Calculated properties

Calculations on Sc3FeIn3Ge2 (P-62m) with PET-OMat-S (machine-learned potential) yield a bulk modulus of 79 GPa.
With BEEF-vdW, we obtain for Ba3In2Ge2 (Immm) a near-Fermi-level density of states (DOS, window half-width ≈ 0.2 eV) of 0.430 states/eV per atom.
With r²SCAN+rVV10, we obtain for the (001) face of Na2Li2IrO4 (C2/m) (6.0 Å film) (remark: doubtful: it includes the strain energy of another functional's geometry) a surface energy of 0.56 J m-2.
Calculations on the (11-20) face of YSc2Pd4Zn (R-3m) (6.8 Å film) with HISS (remark: doubtful: it includes the strain energy of another functional's geometry) yield a surface energy of 1.20 J m-2.
With PET-OMat-S (machine-learned potential), we obtain for Sc2AgCd (Pmma) a volume per atom of 21.3 A^3/atom.
With HSE06, we obtain for the (001) face of Ru2Ir3Co2 (C2/m) (15.6 Å film) a near-Fermi-level density of states (DOS, window half-width ≈ 0.2 eV) of 0.540 states/eV per atom, a spin polarisation near the Fermi level of -5.70 % and a largest atomic spin magnetic moment of 2.366 μB.
Calculations on the (11-20) face of CsHgTlCl6 (P312) (3.4 Å film) with PBEsol yield an ionization energy of 7.18 eV.
Calculations on a neutral missing Ga atom (v_Ga) (site 1 of 3) in Sc4PdGa3 (Pmm2) (32-atom cell, from the pure elements) with GAM (remark: doubtful: it includes the strain energy of another functional's geometry) yield an E_form of 1.87 eV.
With PBEsol, we obtain for Se substituting for Te (Se_Te) in Nb3AsTe3 (P6_3/m) (1 in 18) a ΔE_sub of -0.65 eV.
Calculations on Hg substituting for Cd (Hg_Cd) (site 4 of 4) in Cd4ZnS4Se (Imm2) (1 in 12) with r2SCAN yield a lattice parameter along the a axis of 4.107 angstrom, a b-axis lattice constant of 4.107 angstrom, a lattice constant c of 29.41 angstrom, a mean distance between the dopant and its 4 nearest neighbours of 2.564 angstrom and a per-atom volume change ΔV/V0 of 0.182 %.
With BEEF-vdW, we obtain for the (110) face of SmCu2In (Fm-3m) (4.7 Å film) (remark: not the ground state) a near-Fermi-level density of states (DOS, window half-width ≈ 0.2 eV) of 2.324 states/eV per atom and a spin polarisation near the Fermi level of 71.18 %.
With r2SCAN, we obtain for Bi substituting for Sn in Ti3Sn (Pm-3m) (1 in 8) a near-Fermi-level density of states (DOS, window half-width ≈ 0.4 eV) of 1.345 states/eV per atom.